Computed values

ωB97M-V//ωB97X-D3(BJ) gives gaseous GaH2(OMe2) (name: (dimethyl ether)dihydridogallium) (remark: not checked against measurements) an adiabatic ionisation energy of 5.43 eV. ωB97M-V//ωB97X-D3(BJ) gives gaseous C5H4 (SMILES [C]1C=CC=C1) (remark: not checked against measurements) an adiabatic ionisation energy of 8.56 eV. r2SCAN-D4//ωB97X-D3(BJ) gives gaseous HN3 (name: hydrazoic acid) an adiabatic ionisation energy of 10.65 eV. ωB97M-V//ωB97X-D3(BJ) gives gaseous GeMe(iPr) (name: isopropyl(methyl)germanium) (remark: not checked against measurements) an adiabatic ionisation energy of 7.53 eV. B2GP-PLYP-D3(BJ)//ωB97X-D3(BJ) predicts that gaseous Sn(NMe2)2 (name: bis(dimethylamido)tin) (remark: not checked against measurements) has an adiabatic ionisation energy of 7.07 eV, a vertical EA of 0.02 eV, an adiabatic electron affinity of 0.39 eV and a VDE (anion) of 0.67 eV. ωB97M-V//ωB97X-D3(BJ) predicts that gaseous CH2F2 (name: difluoromethane) has an adiabatic ionisation energy of 12.40 eV. ωB97M-V//ωB97X-D3(BJ) gives gaseous ZrFCl3 (name: trichlorofluorozirconium) (remark: not checked against measurements) an adiabatic ionisation energy of 11.35 eV, a vertical EA of 0.75 eV, an adiabatic electron affinity of 1.45 eV and a VDE (anion) of 2.25 eV. ωB97M-V//ωB97X-D3(BJ) predicts that gaseous GeH(PMe3) (name: hydrido(trimethylphosphine)germanium) (remark: not checked against measurements) has an adiabatic ionisation energy of 6.05 eV. r2SCAN-D4//ωB97X-D3(BJ) predicts that gaseous InBr3(SMe2) (name: tribromo(dimethyl sulfide)indium) (remark: not checked against measurements; DFT may falsely share the charge between the ion's pieces) has an adiabatic ionisation energy (cation relaxes to weakly associated fragments) of 8.81 eV. ωB97M-V//ωB97X-D3(BJ) gives gaseous NbF4(CO) (name: carbonyltetrafluoroniobium) (remark: not checked against measurements) an adiabatic ionisation energy of 7.89 eV. ωB97M-V//ωB97X-D3(BJ) predicts that gaseous PMe(OSiMe3) (name: methyl(trimethylsiloxo)phosphorus) (remark: not checked against measurements) has an adiabatic ionisation energy of 6.69 eV. ωB97M-V//ωB97X-D3(BJ) predicts that gaseous RuO2H2 (name: dihydridodioxoruthenium) (remark: not checked against measurements) has an adiabatic ionization energy (rearranged cation) of 10.18 eV and an adiabatic electron affinity of 2.17 eV.